Simulation summary

compound & symmetry & method & theoretical band gap Eg [eV] \\
\hline
Tl₃AsO₄ & P4̄3n & GGA-PBEsol & 1.52 \\
Lu6UO12 & R-3 & N12 & 1.64 \\